[r2SCAN] amorphous InGaZnO₄ generated with a cooling rate of 270 K/ps, In atom (neighbours O at 2.12, 2.14, 2.16, 2.19, 2.27 and 2.34 Å; nearest metal Zn at 2.89 Å; 4.63 Å from the defect) at an O vacancy holding one H (charge 0; as H on metal; the missing O was bonded to 1 In, 1 Ga and 1 Zn; nearest metals Zn at 1.7 Å, In at 2.1 Å, Ga at 2.5 Å, Zn at 3.2 Å and Zn at 3.5 Å) (remark: not checked against measurements; a learned potential made the glass; this method's Ga and In couplings were 30 to 70% too small in two measured radicals; the isotropic part lacks core polarization; this form is never the stable one in HSE06): A_iso(¹¹⁵In) = 56.6 MHz, ¹¹⁵In HFCC (smallest-magnitude principal component) = 56.0 MHz, intermediate-magnitude principal value of the ¹¹⁵In hyperfine tensor = 56.3 MHz, A_max(¹¹⁵In) (hyperfine principal value of largest magnitude) = 57.5 MHz
[r2SCAN ΔSCF on r2SCAN+rVV10 geometries] W(110) (clean surface), Cl atom (bonded to Mo, and to 2 W of the surface) of intact adsorbed MoO2Cl2, surface concentration Γ = 0.88 nm⁻² (remark: not checked against measurements; partly dissociated, with a bond stretched by over 18%; at best metastable, as a reacted form is lower): Cl 2p3/2 core-electron binding energy shift (ΔCEBE) relative to Cl bound to Mo in an isolated MoO₂Cl₂ molecule once the adsorbate-free substrate's work function is added = -2.58 eV, initial-state Cl 2p3/2 chemical shift referenced to Mo-bonded Cl in the free MoO₂Cl₂ molecule, after adding the surface's pre-adsorption work function = 0.19 eV, core-hole screening part of the Cl 2p3/2 CLS relative to Cl bonded to Mo in an isolated MoO₂Cl₂ molecule, with the pre-adsorption surface work function added to the binding energy = -2.77 eV
[harmonic transition-state theory on RPBE//rev-vdW-DF2] surface step H₂* + F* → HF* + H* on an Mo(110) slab carrying 7.1 preadsorbed F atoms per nm², surface cell area 1.12 nm² (remark: the layer rearranges into a higher form than its reference, and a lower one may exist; an adsorbed state may be short-lived): log10 kb (s⁻¹ per site, unit coverages) at 300 °C = 9.6
[transition-state theory on HSE06-D3(BJ)//r2SCAN+rVV10] Cl-terminated Ge(001)-(2×1) except at the reaction site, reaction H* + H* → H2(g) (recombinative desorption) at the two atoms of one dimer (Ge-H and Ge-H), 2.56 nm² surface cell (remark: r2SCAN+rVV10 missed its lab check on barriers): base-10 logarithm of the barrier-crossing rate constant in s⁻¹ at 300 °C = -4.9, base-10 logarithm of the barrier-crossing rate constant in s⁻¹ at 400 °C = -2.1, base-10 logarithm of the barrier-crossing rate constant in s⁻¹ at 500 °C = -0.1
[r2SCAN+rVV10] wurtzite ZnO with Mg on 33.3% of the cation sites, (0001) film at -1% biaxial strain, one quasi-random Zn32Mg16O48 cell, lowest unconstrained path found for polarization reversal in 48 formula units (remark: not checked against measurements): ferroelectric switching barrier = 64.6 meV per formula unit
[TASK on r2SCAN geometries] Tl-substituted SiGe (F-43m, 3.12% Tl occupancy on the Si site, 7.3×10²⁰ cm⁻³), ordered alloy phase, periodic dopants in the neutral charge state, undoped r2SCAN lattice vectors, spin-orbit effects omitted (remark: not checked against measurements): shift caused by doping in the lowest of the levels split from the top of the valence band = -0.793 eV, weight of the lowest split VBM level in the spectral function = 14 %, ΔE on doping of the 2nd-lowest split VBM level = 0.223 eV, spectral weight of the second-lowest VBM-derived level = 84 %
[r2SCAN with HSE06 band edges] cubic calcium fluoride, Ca-site vanadium (remark: less sure for a partly filled d or f shell; an unsure finite-size correction; the carriers may be the host's own; a charge may not be stable; the host's gap may be too narrow; this method missed its lab check): (2+/3+) level relative to the valence band maximum = 1.42 eV, (2+/3+) level's depth below the conduction band minimum = 8.02 eV
[HSE06 on r2SCAN+rVV10 geometries] polar orthorhombic (Pca21) Hf0.5Zr0.5O2 with Ga on 18.8% of the cation sites and compensating vacancies on 4.69% of the O sites, stress-free, one quasi-random Hf13Zr13Ga6O61 cell, lowest unconstrained path found for polarization reversal in 32 formula units: calculated VBM–CBM gap (at the transition state) = 4.9 eV
[PW6B95-D3(BJ)//ωB97X-D3(BJ)] the product complex of the gas-phase abstraction TiCl4 + SiH3 → TiCl3 + SiH3Cl, doublet (remark: not checked against measurements): relative enthalpy at 298 K (vs. separated reactants) = -134.6 kJ mol⁻¹
[ωB97M-V/SMD//B3LYP-D4] aqueous oxidation of the Si-Si bond of Si(SiH3)(SnH3)(OH)-SiH3 (a cluster model of SiGeSn) by peracetic acid, multistep oxidation in 1 M etchant with 3 extra explicit solvent waters (remark: this method missed its lab check): ΔG‡(25 °C, largest rise from reactants or any earlier minimum) = 84.7 kJ mol⁻¹, log10 of the Eyring rate constant per bond (s⁻¹) at 25 °C and 1 M etchant = -2.0, per-bond log_10(k_TST/L mol⁻¹ s⁻¹) at 25 °C in the dilute limit = -2.0
[r2SCAN+rVV10] Be-doped rock-salt MgO (4 Be replacing Mg in 16 formula units), +2% biaxially strained (001) film, modeled by one quasi-random P1 supercell (remark: not checked against measurements): mean beryllium–ligand distance = 1.597 Å, length of the shortest bond to any beryllium atom = 1.549 Å, ECoN(Be) = 3, max. Be displacement from ideal site = 0.98 Å, mean magnesium–ligand distance = 2.091 Å, length of the shortest bond to any magnesium atom = 1.973 Å
[r2SCAN with semicore states] amorphous In-Ga-Zn oxide (In:Ga:Zn = 5:1:6), In atom (bonded to 5 O at 2.07 to 2.18 Å), defect-free, quenched sample 4 (remark: such values missed their lab check, which had only other elements; a learned potential made the glass): C_Q (e²qQ/h) of ¹¹⁵In = 259 MHz